atomic O adsorbed on Ru(0001) precovered with 0.6 cymene per nm², 1.59 nm² cell, cymene: p-cymene; rev-vdW-DF2 (remark: this method missed its lab check on clean surfaces); formation energy (against H2O(g) and H2(g)) -0.70 eV
CHCHCHCO adsorbate on Rh(111); RPBE//rev-vdW-DF2 (remark: the same calculation in rev-vdW-DF2 missed its lab check); formation energy (against CH4(g), H2O(g) and H2(g)) 5.82 eV
CH3C(CH3)N adsorbate on Mo(321); optB88-vdW//rev-vdW-DF2 (remark: the same calculation in rev-vdW-DF2 missed its lab check); formation energy (against CH4(g), NH3(g) and H2(g)) 0.75 eV
interstitial oxygen in amorphous InGaZnO4, at a site where it rests at charge 0 as a peroxide ion, with O bonded to Ga at 1.91 Å, Ga at 2.08 Å, and O bonded to Zn at 2.00 Å, In at 2.17 Å, Fermi level at the conduction band minimum, against ½O2; DFT-r2SCAN (remark: a learned potential made the glass; not checked against measurements, and a related check on crystals missed; one site in one model); formation energy (charge 0) 0.87 eV
zirconium carbide (ZrC) (space group #225), neutral V_{C}; DFT-r2SCAN (remark: not checked against measurements); formation energy (against diamond) 1.14 eV
CH3CHCHC adsorbed on Al-terminated θ-CuAl2(001); r2SCAN+rVV10//rev-vdW-DF2 (remark: the same calculation in rev-vdW-DF2 missed its lab check); formation energy (against CH4(g) and H2(g)) 4.11 eV
cyclo[CH2CH2CH2CH2CH] adsorbed on Ir(211); r2SCAN+rVV10//rev-vdW-DF2 (remark: the same calculation in rev-vdW-DF2 missed its lab check); formation energy (against CH4(g) and H2(g)) 2.89 eV